DFT results

formula, system, functional, nearest-neighbor V-O distance (charge state 0) [Å], vanadium displacement from the lattice site in the 0 charge state [Å], nearest-neighbor V-O distance (charge state -1) [Å], vanadium displacement from the lattice site in the -1 charge state [Å]
YAG (Y3Al5O12), "substitutional vanadium impurity at the aluminum site, on the 16a site with 6 O neighbours at a mean 1.92 Å", r2SCAN, 2.01, 0.00, 2.11, 0.00